Simulation summary

We ran DFT-HSE06 on gallium antimonate (#65) and found that its calculated E_g^dir is 3.05 eV, its calculated band gap with SOC is 3.06 eV and its calculated min. direct gap (incl. SOC) is 3.06 eV.
When Mn3Sb2 (R-3m) is calculated with DFT-r2SCAN, the Mn 3d PDOS per atom integrated over occupied states is 5.7, the E_F-referenced center of mass of the occupied Mn 3d partial DOS is -3.12 eV, the Sb 5s PDOS per atom integrated over occupied states is 1.7, the E_F-referenced center of mass of the occupied Sb 5s partial DOS is -9.99 eV, the Sb 5p PDOS per atom integrated over occupied states is 3.8 and the E_F-referenced center of mass of the occupied Sb 5p partial DOS is -3.67 eV.